DFT results

Ca$_{8}$Pd$_{2}$Au (space group No. 8) by r²SCAN => Pd 4d PDOS per atom integrated over occupied states 9.7, DOS-weighted average of E − E$_{F}$ over occupied Pd 4d states -3.04 eV, Au 5d PDOS per atom integrated over occupied states 9.9, DOS-weighted average of E − E$_{F}$ over occupied Au 5d states -4.85 eV
Mn$_{3}$Rh$_{4}$Al (space group No. 47) by r²SCAN => intraband plasma frequency 3.69 eV, v$_{F}$,rms 3.85 ×10⁵ m/s, product of electrical resistivity ρ and carrier mean free path λ 16.1 ×10⁻¹⁶ Ω m², smallest principal plasma frequency 1.29 eV, maximum plasma frequency 5.08 eV, product of bulk resistivity and mean free path (ρ$_{0λ}$) along the optimal axis 8.51 ×10⁻¹⁶ Ω m²